Computed values

[HSE06] m-HfO2, complex of substitutional carbon on the oxygen site and an interstitial hydrogen atom, oxygen site having 3 hafnium neighbours, mean distance 2.08 Å, excess of spin-up over spin-down worth 0 μB at charge +3 and 1 μB at charge +2, charge +3 relaxed to a metastable form (remark: it has rearranged away from the named sites; one charge is never the lowest (negative U); such energies were too low in their lab check): E_abs for electron photoemission to the conduction band from q = +2 (vertical) = 5.42 eV